DFT results

1. the reaction Ru(MeCp)2* → Ru(MeCp)* + (MeCp)* on Ru(0001): rev-vdW-DF2 (remark: this method puts whole depositions too far uphill) reaction energy (each species adsorbed separately) -2.25 eV